Calculations on bis(ethylcyclopentadienyl)ruthenium adsorbed on a full inhibitor layer of ethanol (bound by EtOH → C2H5O* + ½ H2; 4.7 per nm²), less one molecule per cell, on bare Cu(111) (1.48 nm² cell, gas at 10 Pa) with transition-state theory on r²SCAN+rVV10 (remark: not checked against measurements; with estimated vibrations) yield a common logarithm of the fraction of sites occupied by the intact molecule at equilibrium at 250 °C, disregarding reactions of -7.8.

With r²SCAN+rVV10, we obtain for aluminum (110) surface, bare before adsorption, with 4.4 × 10¹⁴ Cl atoms/cm² adsorbed (surface unit cell of 0.90 nm²) a Bader charge state (average net charge) of newly added Cl attached to 2 Al of -0.88 e and a ⟨d(Cl–Al)⟩ for added Cl bonded to 2 Al of 2.359 Å.

With ωB97M-V/SMD//B3LYP-D4, we obtain for the aqueous cleavage of the Ga-O bond of Ga(OH)2(H2O)-OZn(OH)(H2O)2 (a cluster model of an oxide of In, Ga, Zn or Sn, such as IGZO or ITO) by H2O2 (keeping its O-O bond) (3 additional explicit H₂O, etchant at 1 mol L⁻¹, path starting with binding of the new group at the metal center) (remark: this method missed its lab check; the metal has fewer neighbors than in many solids, so may react far more easily than its film; the metal may hold too few waters; ωB97M-V's barriers on metals are below measured ones; forms with a further bridge, which can be much lower, were left out) a gas-phase electronic energy term in the Gibbs free energy barrier ΔG‡ at 25 °C of 208.5 kJ/mol, a continuum solvation component of the Gibbs free energy barrier at 25 °C of -147.5 kJ/mol, a ΔZPE‡ at 25 °C of -9.2 kJ/mol, a thermal enthalpy contribution to ΔG‡ at 25 °C of 4.1 kJ/mol and an entropic barrier −TΔS‡ at 25 °C of -10.3 kJ/mol.

Calculations on a-SiOₓ with x = 1.75 and one extra Li atom (Fermi level at the middle of the band gap) with DD-PBE0 on r²SCAN geometries (remark: not checked against measurements; the glass is a bond-switching model) yield an energetically favoured charge state of 1 e.